Calculated properties

When a neutral W vacancy (site 3 of 4) in W4STe7 [Pm] (24-atom cell) is calculated with HSE06, the computed highest occupied to lowest unoccupied eigenvalue gap is 0.138 eV.

When a (100)-oriented slab of LaAu3Al3 (about 9 Å thick (on the ordered crystal's own axes), with Tl for the outermost Al) is calculated with HISS, the workfunction is 4.11 eV.